crystal & symmetry & functional & remark & birefringence (extraordinary less ordinary index) & experiment \\
\hline
ZnSiN2 & R-3m & GGA-PBEsol & - & 0.158 & - \\
PbSr$_{2}$ & No. 225 & HLE16 & - & 0.000 & - \\
SrNbNO2 & P4mm & r²SCAN & doubtful: two programs disagree under PBEsol & 0.070 & - \\
Al$_{2}$BGaN$_{4}$ & No. 121 & GGA-PBEsol & - & -0.051 & - \\
Cs$_{3}$O$_{4}$Re & No. 121 & r²SCAN & doubtful: two programs disagree under PBEsol & -0.034 & - \\
Ta2SbAsO10 & P-4 & r²SCAN & doubtful: two programs disagree under PBEsol & 0.032 & - \\
ZnS & P42/mnm & r²SCAN & - & 0.011 & ZnS (wurtzite, P63mc): size of the birefringence 0.004 (single crystal, at 1400 nm) \\
Lu$_{2}$S$_{2}$Te & No. 164 & GGA-PBEsol & - & -0.017 & - \\
F$_{6}$PTl & No. 148 & r²SCAN & doubtful: two programs disagree under PBEsol & 0.027 & - \\
BeMg$_{3}$Se$_{4}$ & No. 215 & GGA-PBEsol & - & 0.000 & - \\
LiZrPtGa & F-43m & HLE16 & - & 0.000 & - \\
BiRh$_{4}$Sb$_{3}$Zr$_{4}$ & No. 215 & r²SCAN & - & 0.000 & - \\